First-principles data

Compound & System & Theory & Remark & Molecular adsorption energy, E(surface + molecule) − E(surface) − E(molecule) [eV] \\
\hline
Cu2O(100) with 5.6 bridging OH per nm² (a model of copper's native oxide) & tetrakis(dimethylamido)hafnium adsorbed on a full inhibitor layer of acetylacetone (enol) (bound by Hacac + OH* → C5H7O2* + H2O; 2.8 per nm²), 1.43 nm² cell & rev-vdW-DF2//r2SCAN+rVV10 & not checked against measurements & -0.51 \\